Computed values

Crystal & Space group & Functional & Average volume per atom [A^3/atom] \\
\hline
HfGeSb₆Te₁₂ & P3m1 & r2SCAN+rVV10 & 33 \\
BaTiN₂ & Cmce & r2SCAN+rVV10 & 18 \\